DFT results

When In4SbAs3 (space group P3m1) (-0.8% biaxial strain in the (0001) plane) is calculated with PBEsol, the E(ε) − E(0) is 1.254 meV/atom and the direction-averaged in-plane stress σip (positive for tension) is -0.855 GPa.

We ran r²SCAN on cooperite (PtS) ((001) biaxial strain, ε = +1.5%) and found that its E(ε) − E(0) is 4.477 meV/atom and its direction-averaged in-plane stress σip (positive for tension) is 2.542 GPa.